DFT-r2SCAN predicts that Sr3PdPt6B2 (space group R-3m) has a states at the Fermi level per eV per atom of its element (Sr 4d) of 0.16, a states at the Fermi level per eV per atom of its element (Pd 4d) of 0.11, a states at the Fermi level per eV per atom of its element (Pt 5d) of 0.094 and a states at the Fermi level per eV per atom of its element (B 2p) of 0.17.
DFT-r2SCAN predicts that La2Pt3Al4Si (space group #115) has a states at the Fermi level per eV per atom of its element (La 5d) of 0.86, a states at the Fermi level per eV per atom of its element (La 4f) of 0.084, a states at the Fermi level per eV per atom of its element (Pt 5d) of 0.22, a states at the Fermi level per eV per atom of its element (Al 3p) of 0.49 and a states at the Fermi level per eV per atom of its element (Si 3p) of 0.21.
DFT-r2SCAN gives Hf3Rh2PdGaAl2 (space group Amm2) a states at the Fermi level per eV per atom of its element (Hf 5d) of 0.54, a states at the Fermi level per eV per atom of its element (Rh 4d) of 0.42, a states at the Fermi level per eV per atom of its element (Pd 4d) of 0.14, a states at the Fermi level per eV per atom of its element (Ga 4s) of 0.022, a states at the Fermi level per eV per atom of its element (Ga 4p) of 0.35 and a states at the Fermi level per eV per atom of its element (Al 3p) of 0.36.
DFT-r2SCAN gives AgAu5Al2 (space group Immm) a states at the Fermi level per eV per atom of its element (Ag 4d) of 0.054, a states at the Fermi level per eV per atom of its element (Au 5d) of 0.090 and a states at the Fermi level per eV per atom of its element (Al 3p) of 0.41.